Simulation summary

Formula, Space group, Functional, Remark, Energy of mixing from Hf2ZrCN2 and Mo2ZrCN2 in the I4/mmm structure [meV/atom]
HfMoZrCN2, Cmcm, DFT (PBEsol), doubtful: the cell and its end members may not have kept one structure, -0.379
orthorhombic Zr₂MoHf₃C₂N₄, Amm2, DFT-LDA, doubtful: it includes the strain energy of another functional's geometry, 0.861